Calculated properties

Compound & Space group & System & Functional & Remark & Result \\
\hline
Zr8Cu2AsP & P4/m & at 20 GPa & DFT-PBEsol & - & volume 16 Å³/atom \\
HfMn$_{2}$Zn$_{3}$ & P4/mmm & on the lattice of HfTi2Zn3 & DFT-HSE06 & - & net magnetic moment 1.4 μB/atom \\
SrLaVO$_{4}$ & Fmm2 & - & HISS & - & net magnetic moment 0.3 μB/atom \\
Sc2S & P63mc & at 1 GPa & DFT-r2SCAN & - & volume 21 Å³/atom \\
BaIn$_{2}$B$_{2}$O$_{7}$ & Cmcm & - & SevenNet-l3i5 (machine-learned potential) & - & volume 15 Å³/atom \\
RhCo$_{3}$Ni$_{2}$Ga$_{6}$ & I4/mmm & on the lattice of RhCo3Ni2Al6 & mBEEF & doubtful & net magnetic moment 0.3 μB/atom \\
W3SnSe8 & P-6m2 & - & HSE06+D3(BJ) & doubtful: it includes the strain energy of another functional's geometry & formation energy -0.4 eV/atom \\
As2SO2 & C2 & - & GLLB-SC & - & calculated band gap 4.3 eV \\